First-principles data

Calculations on CsRhNpS$_{3}$ [P2$_{1}$/m] with r²SCAN+rVV10 yield a net magnetization of 0.00 Bohr magnetons per atom. Calculations on CsCuF$_{6}$ [R-3m] with r²SCAN shifted to the HSE06 gap yield a direct absorption onset at α = 1 μm⁻¹ of 2.91 eV, a calculated absorption onset energy minus bandgap of 0.24 eV, a direct absorption onset at α = 10 μm⁻¹ of 3.07 eV, a direct-transition absorption coefficient α(589 nm) of 0.00 per μm and a limiting efficiency of a 0.5-micrometre-thick solar cell based on the direct absorption spectrum of 5.0 %.